Calculated properties

Compound  Space group  Case  Functional  Remark  Result
bare (001) surface of C54-TiSi<sub>2</sub>  -  C atom (in C9H24N3Ti; bonded to 3 H and N; C-N 1.47 Å; one of 2 alike) of reacted Ti(NEtMe)4 (split into C9H24N3Ti (on Si and Ti) and C3H8N (on Ti)), coverage 0.64 per nm²  RPBE ΔSCF on r2SCAN+rVV10 geometries  its lab check passed, but had no case like this; the thin slab distorts; the surface is metastable, as it has a lower form; other products may be lower  BE(C 1s) relative to the Fermi edge with single-line experimental calibration 285.40 eV
cubic Pt  Fm-3m  freestanding (111) thin film (t = 0.68 nm), 3 atomic layers, with 7.5 O atoms/nm² adsorbed in an ordered layer on the top face  GGA-PBEsol  -  relaxed interlayer spacing d_1,2 (layers numbered from the top) 2.268 Å; relaxed interlayer spacing d_2,3 (layers numbered from the top) 2.287 Å
wurtzite GaN  P6<sub>3</sub>mc  tin–vacancy complex (Sn<sub>Ga</sub>–V<sub>Ga</sub>), charge +1, spin 3/2, about Cs symmetry, nucleus: Sn with 4 N at 1.99 to 2.08 Å, part of the defect, 4.67 Å from the atom with the most spin  DD-PBE0 on HSE06 geometries  the ground state is unsure  Voronoi spin population of the atom -0.002 electrons
RhCl(PF3)2* dissociation into RhCl(PF3)* and PF3* on O-precovered Rh(111) (5.1 O/nm²)  -  in-plane cell area 1.57 nm²  RPBE//rev-vdW-DF2  the barrier may be too high, as the path starts above the reactants' lowest state  E<sub>a</sub> from the adsorbed reactant 0.88 eV; TS energy vs. gas-phase reactant 0.07 eV; ΔΔE_TS (covered − clean, each vs. gas phase) 1.48 eV
hydroxylated (-111) surface of monoclinic HfO<sub>2</sub> with 2.3 terminal OH/nm² and 2.3 bridging OH/nm²  -  band of the antisymmetric Al-C stretch of CH2 bonded to Al and C (mixed with the bend of OH bonded to Al and Hf; one mode per cell) at the reacting site after the step O-H* + AlEt3 → O-AlEt2* + C2H6, 1.3 nm² cell  GGA-PBEsol  the product may have lower forms  mean internuclear distance r of the bonds taking part in the stretch 1.990 Å
CoAl  Pm-3m  in shear on (112) along [-1-11], other stresses relaxed  RPBE  -  Cauchy shear stress τ under 21% shear deformation 9.59 GPa; Cauchy shear stress τ under 24.5% shear deformation 10.0 GPa; Cauchy shear stress τ under 28% shear deformation 10.5 GPa; Cauchy shear stress τ under 31.5% shear deformation 11.0 GPa; Cauchy shear stress τ under 35% shear deformation 11.1 GPa; Cauchy shear stress τ under 38.5% shear deformation 11.1 GPa
cubic ordered In<sub>0.25</sub>Al<sub>0.75</sub>P  P-43m  substitutional tin on the phosphorus site (Sn<sub>P</sub>), an ordered alloy  G0W0@r2SCAN + r2SCAN relaxation energies  the host's gap may be too narrow; not converged with the cell's size; not checked against measurements  trap level E<sub>t</sub> − E<sub>v</sub> (+1/0) 0.68 eV; trap level E<sub>t</sub> − E<sub>v</sub> (0/-1) 1.19 eV
bixbyite In<sub>2</sub>O<sub>3</sub>  Ia-3  substitutional nitrogen on the oxygen site (N<sub>O</sub>), net spin 0 μB at charge +5 and 1 μB at charge +4  HISS + one-dimensional multiphonon theory with HSE06 coupling  it has rearranged away from the named sites; an unsure charge correction; the same atoms are lower as another defect; from an extrapolated curve; other routes probably dominate; depends on where the coupling is taken; such values missed their lab check badly, and real capture can be far faster  electron capture cross section by direct multiphonon emission at 300 K for the defect in charge state +5 6.8e-18 cm²
Si(100)-(2×1), with one H on each dimer atom  -  etch step (*Si)2(*SiH)Si• + CCl4(g) → (*Si)2(*SiH)SiCl + CCl3(g) (the dangling bond taking Cl from CCl4), 1.18 nm² cell  HSE06-D3(BJ)//r2SCAN+rVV10  its k-points omit Γ, so the gap may be too wide  calculated E<sub>gap</sub> (thin slab, incl. surface states, before reaction) 1.47 eV; E<sub>HOMO</sub> (slab, before reaction, vs. vacuum) -5.29 eV; LUMO level of the slab before the etch step (E<sub>vac</sub> = 0) -3.82 eV; calculated electronic band gap of the thin slab model at the end of the step, including surface states, with any evolved gas removed 2.10 eV; E<sub>HOMO</sub> of the reacted slab (E<sub>vac</sub> = 0, any gas product removed) -5.71 eV; vacuum-aligned lowest unoccupied level of the product slab, free of gaseous products -3.61 eV
initially clean W(110) with 4.7 H atoms added per nm²  -  recoil ejection of W from the surface, kick along the outward normal to the W atom, which has 10 W-W and 2 W-H bonds to the surface and lies 1.11 Å below the highest atom, 0.85 nm² cell at 0 K  r2SCAN+rVV10 on r2SCAN geometries  the same calculation in r2SCAN missed its lab check on differences between elements' cohesive energies; the free atom's calculated spin isn't the real one's  unrelaxed removal energy of neutral W (all atoms fixed) 10.69 eV
diamond-cubic Ge  Fd-3m  S on Ge's site next to a vacancy of Ge, net spin 1 μB at charge -1 and 0 μB at charge -2  DD-r2SCAN  less sure for a partly filled level; depends on the cell's size  generalized coordinate change ΔQ, charge states -1/-2 1.58 amu^½ Å; maximum atomic displacement between charge states -1 and -2 0.06 Å
ordered Hf<sub>0.5</sub>Zr<sub>0.5</sub>O<sub>2</sub>  Pc  aluminum–tungsten complex (Al<sub>Hf</sub>–W<sub>Hf</sub>), an ordered alloy, in its lowest form at each charge  r²SCAN  the supercell may bias an open shell's anisotropy; not checked against measurements  lowest eigenvalue of the elastic dipole tensor in charge state -1, with the Fermi level at the VBM (positive for lattice expansion) -9.4 eV; P<sub>2</sub> (principal elastic dipole components ordered P<sub>1</sub> ≤ P<sub>2</sub> ≤ P<sub>3</sub>, positive = expansive), q = -1, E<sub>F</sub> = E<sub>VBM</sub> -8.6 eV; highest principal component of the elastic dipole tensor, P<sub>max</sub> (charge state -1, Fermi level at the valence band maximum, positive for expansion of the host) -1.1 eV
Ta segregant at the Σ11 (332)[1-10] STGB in fcc Cu  -  one solute atom per 1.20 nm²  r²SCAN  only its sign was checked against measurements  Rice-Wang change in cleavage work per impurity atom (negative when embrittling), impurity at its minimum-energy site on either cleaved surface 0.21 eV; change in ideal work of separation per area, solute in its most stable free-surface site on either side 0.03 J/m2
hexagonal La<sub>2</sub>O<sub>3</sub>  P-3m1  substitutional scandium on the lanthanum site (Sc<sub>La</sub>), charge -1, spin 1/2, about Cs symmetry, nucleus: La with 7 O at 2.34 to 2.84 Å, with the most spin  PBEsol on HSE06 geometries  the cell is far too small for this state  Voronoi spin population of the atom 0.087 electrons
non-crystalline In-Ga oxide of metal composition In:Ga = 1:1  -  Ga atom (with a share of the trapped electrons; neighbours O at 1.89, 1.89, 2.02 and 2.16 Å; nearest metal In at 2.72 Å; 1.71 Å from the defect) at an O vacancy holding one H (charge -1; as H on metal; the missing O was bonded to 1 In and 3 Ga; nearest metals In at 1.5 Å, Ga at 1.7 Å, Ga at 2.1 Å, Ga at 2.7 Å and Ga at 3.0 Å)  HSE06 ΔSCF on r2SCAN geometries  not checked against measurements; a learned potential made the glass; metals trap two of the electrons, and in HSE06 such forms are almost never as stable as charge +1; includes a lasting rearrangement of the glass; without the cell's charged background, about 0.2 eV higher per unit of positive charge  Ga 2p core-level shift (CLS) from the mean Ga binding energy in the pristine film -0.49 eV
a-InGaZnO<sub>4</sub> model prepared by cooling at 3 K/ps  -  O atom (of a hydroxyl; neighbours Zn at 2.05 Å (which has 5 O), Zn at 2.08 Å (5 O), In at 2.34 Å (5 O); H at 0.973 Å; 0.97 Å from the defect) at interstitial H (charge +1; as a hydroxyl; nearest metals Zn at 2.5 Å, Zn at 2.6 Å, In at 2.7 Å, Zn at 2.9 Å and Zn at 3.0 Å), 1 eV broadening, energy scale calibrated to ZnO's measured peak  r2SCAN with half a core hole  not checked against measurements; a learned potential made the glass  O K-edge σ<sub>abs</sub> at peak 1 of 2 1.32 Mb; maximum cross-section σ<sub>max</sub> of O K-edge absorption peak 2 of 2 0.58 Mb
4H-SiC  P6<sub>3</sub>mc  silicon–oxygen complex (Si<sub>C</sub>–O<sub>i</sub>), on the quasi-cubic site of C, net spin 1 μB at charge +3 and 0 μB at charge +2  DD-r2SCAN  one charge is never the lowest (negative U); such values missed their lab check  vertical emission energy for radiative electron capture at charge state +3 2.68 eV; vertical photoionization energy for hole emission from charge state +3 0.82 eV
reaction intermediate along the gas-phase insertion pathway from RhCl3 and GeH2 to Rh(GeH2Cl)Cl2  -  singlet state, after bond formation but before bond cleavage  PBE0-D3(BJ)//ωB97X-D3(BJ)  not checked against measurements; a ground state's spin is unsure  H<sub>rel</sub> (298 K, separated reactants as zero) -328.2 kJ mol⁻¹
Al(C<sub>2</sub>H<sub>5</sub>)<sub>3</sub>* → Al(C<sub>2</sub>H<sub>5</sub>)<sub>2</sub>* + C<sub>2</sub>H<sub>5</sub>* step on an Al-terminated θ-CuAl<sub>2</sub>(001) slab carrying 2.2 co-adsorbed hfac per nm²  -  1.83 nm² cell, hfac: hexafluoroacetylacetonate  harmonic transition-state theory on RPBE//rev-vdW-DF2  the layer rearranges into a lower form than its reference; the barrier may be too high, as the path starts above the reactants' lowest state; the surface itself rearranges; counts from the reactant's rearranged layer; the top may be too high, as its layer is in a higher form than the reactant's; the search may have missed a lower arrangement of the layer; only an estimate, as no saddle converged; may be too fast, as any rise to the separated fragments isn't counted; the reactant is unbound in this method, so this means little  decadic logarithm of the forward rate coefficient in s⁻¹ at 200 °C 6.1; decadic logarithm of the forward rate coefficient in s⁻¹ at 300 °C 6.9; decadic logarithm of the forward rate coefficient in s⁻¹ at 400 °C 7.5
[WO<sub>3</sub>Cl<sub>2</sub>]3- in aqueous media  -  trigonal bipyramidal, doublet  ωB97M-V/SMD//B3LYP-D4 with no outer waters  -  Wiberg index for the tungsten–chlorine bond 0.45; WBI_min(W–O<sub>oxo</sub>) 1.15; largest W=O Wiberg bond index 1.30
amorphous phase of In-Ga-Zn-O with 5:1:3 cation stoichiometry  -  In atom (bonded to 5 O and 1 H; to 6 O without the defect; 2.00 Å from the defect) at an O vacancy holding one H (charge +1; as H on metal; the missing O was bonded to 3 In and 1 Zn; nearest metals Zn at 1.9 Å, In at 2.1 Å, In at 2.2 Å, In at 2.8 Å and Zn at 3.0 Å)  r²SCAN  not checked against measurements; a learned potential made the glass; without the cell's charged background, about 0.2 eV higher per unit of positive charge; with the core hole its sign may differ  In 1s binding energy shift in the initial-state approximation, relative to the In mean in the pristine film 0.35 eV; initial-state In 1s core-level binding energy shift relative to the same atom in the defect-free structure 0.36 eV
a-ZrSiO<sub>4</sub>  -  one N2 molecule  r2SCAN on r2SCAN+rVV10 geometries  not checked against measurements; a learned potential made the glass; in some cells what the saddle joins is unconfirmed, or the barrier is only a lower bound for its path  median E<sub>a</sub> for permeation (highest transition state on the easiest route through the glass vs. the free gas, n = 5 cells) 2.49 eV; 5-cell median of the bottleneck energy on the easiest diffusion path through the glass, relative to the most stable site 2.20 eV
SiC (polytype 4H, P63mc) with 7.6×10²⁰ cm⁻³ of Ti impurities at 1.56% occupancy of the C sublattice  -  periodic array of neutral dopants, site beside 4 Si (quasi-cubic), at the undoped r2SCAN lattice, site symmetry m, no spin-orbit coupling  LAK on r2SCAN geometries  not checked against measurements  host-band free-carrier density normalised to the dopant density 0.00
cubic BAs  F-43m  arsenic–arsenic complex (As<sub>B</sub>–As<sub>B</sub>), in its lowest form at each charge  HSE  the spin is unsure; the pair may not be bound; not checked against measurements  relaxation volume for q = +2, E<sub>F</sub> at the VBM 34.8 Å3; relaxation volume for q = +2, E<sub>F</sub> at the CBM 32.7 Å3; biaxial strain coefficient of the defect formation energy ((001) plane, tensile positive), lowest value over all orientations, charge state +2, Fermi energy at the valence-band edge -515 meV/%; max. slope of formation energy vs. (001) biaxial tensile strain across orientational variants of the defect, q = +2, E<sub>F</sub> = VBM -417 meV/%; strain derivative of the defect formation energy for uniaxial stress along [110] (tensile strain positive), charge state +2, E<sub>F</sub> at the VBM, minimum over defect orientations -273 meV/%; maximum strain derivative of the defect formation energy over orientations, uniaxial tension along [110], charge state +2, Fermi level at the VBM -195 meV/%
clean Y<sub>2</sub>O<sub>3</sub>(111) surface of the bixbyite phase  -  reaction Y(dmae)2* + Hdmae(g) → Y(dmae)3* + H* (on O) (dmae = 2-dimethylaminoethoxide) at a top Y atom (originally bonded to 5 O), 1.94 nm² cell  r2SCAN+rVV10  not checked against measurements; a state may be metastable  ligand uptake energy (negative = exothermic) -2.01 eV
Si<sub>2</sub>N<sub>2</sub>O/Si(001)  -  N vacancy (charge +1; 2.7 Å into the amorphous Si2N2O from the interface; nearest its centre are O at 0.7 Å, Si at 1.9 Å and Si at 1.9 Å) in a stack  PBEsol on HSE06 geometries  atoms' shifts narrowly missed their lab check; one small model of the interface; atoms move off their sites  defect-induced initial-state Si 2p CLS of a single atom at 3.4 Å from the centre of the defect 0.50 eV; defect-induced initial-state Si 2p CLS of a single atom at 3.5 Å from the centre of the defect 0.41 eV; defect-induced initial-state N 1s CLS of a single atom at 3.5 Å from the centre of the defect 0.61 eV
interstitial lithium near the interface between amorphous HfO<sub>2</sub> and the underlying amorphous InGaZn<sub>4</sub>O<sub>7</sub>  -  1.6 Å into the amorphous InGaZn4O7 from interface 2, bonded to 4 O + 1 Zn at charge +1, Fermi level at the VBM of amorphous InGaZn4O7, against bcc Li  HSE  one site in one model; includes a wider rearrangement of the stack; a hybrid's energy for a metal is a doubtful reference; not checked against measurements  formation energy of the defect with charge q = +1 -4.09 eV
alpha-Al<sub>2</sub>O<sub>3</sub>  -  substitutional silver on the aluminum site (Ag<sub>Al</sub>), net spin 2 μB at charge 0 and 1 μB at charge -1  HISS  this method missed its lab check  trap level E<sub>t</sub> − E<sub>v</sub> (0/-1) 3.26 eV; trap depth E<sub>c</sub> − E<sub>t</sub> (0/-1) 6.19 eV
hafnon (HfSiO<sub>4</sub>)  -  phosphorus–silicon complex (P<sub>Si</sub>–Si<sub>Hf</sub>), charge +1, Cs symmetry, local vibrational mode: the 2nd highest of 2  r²SCAN  its lab check passed, but had no case like this; the structure may be metastable in r2SCAN; may lie within the host's longitudinal optical band  harmonic wavenumber ν̃ 1144 cm^-1
amorphous Si<sub>3</sub>N<sub>4</sub> functionalized with NH<sub>2</sub> (4.3/nm²) and NH (4.3/nm²)  -  etch step (*N)2(*NH)Si(NH2) + HF(g) + HF(g) → (*N)2SiF(NH2)···*NH2 + HF(g) (HF adding across the Si-N back bond (to *NH), with a second HF as the proton's relay), at the Si that starts bonded to N at 1.71, N at 1.71, N at 1.81 and N at 1.85 Å, 1.16 nm² cell  r2SCAN+rVV10  a proton is already shared or passed in the adsorbed state; one patch of a glass that a learned potential made; one site of one small amorphous model; the surface is metastable, as it has a lower form  zero-point contribution to the pre-reaction co-adsorption energy of the two molecules 0.19 eV
amorphous phase of In-Ga-Zn-O with 3:1:1 cation stoichiometry  -  Zn atom (bonded to 5 O; 2.54 Å from the defect) at interstitial H (charge -1; as a hydroxyl; nearest metals Ga at 2.4 Å, Zn at 2.5 Å, In at 2.6 Å, In at 2.8 Å and In at 2.9 Å)  r²SCAN  such values missed their lab check; a learned potential made the glass; it may ionize in a larger cell; metals trap two of the electrons, and in HSE06 such forms are almost never as stable as charge +1; includes a lasting rearrangement of the glass  ⁶⁷Zn NQCC (C_Q) -15.0 MHz; electric-field-gradient (EFG) asymmetry η 0.63
β-ZrF4(-111)  -  ligand transfer F* + B(CH3)3 → CH3* + BF(CH3)2, which hands CH3 to a top Zr atom (originally bonded to 6 F), 1.80 nm² cell  RPBE//r2SCAN+rVV10  not checked against measurements  adsorption energy of the unreacted molecule (negative = exothermic) 0.27 eV; ΔE<sub>rxn</sub> (separated reactants → separated products) 0.96 eV; energy of the adsorbed product state with respect to the separated reactants 1.34 eV; desorption energy (E<sub>des</sub>) of the gas-phase product -0.38 eV